[DFT (PBEsol)] Ca3Au2AgTl3 (P-62m, #189), biaxially strained by -1.5% in the (0001) plane: mean in-plane stress, positive in tension = -1.407 GPa
[DFT (PBEsol)] RuCoNi2Si8 (R-3m, #166), at a pressure of 6 GPa: volume = 12.8 Å³ per atom
[r²SCAN+D3(BJ)] Al2GaSe3 (C2/m, #12): formation energy = -0.76 eV per atom
[DFT (PBEsol)] LuCuNiGe2 (I-4m2, #119): reflectance at 589 nm = 44.90 %, refractive index at 589 nm = 2.772, extinction coefficient at 589 nm = 2.428, refractive index at 193 nm = 1.608, extinction coefficient at 193 nm = 2.392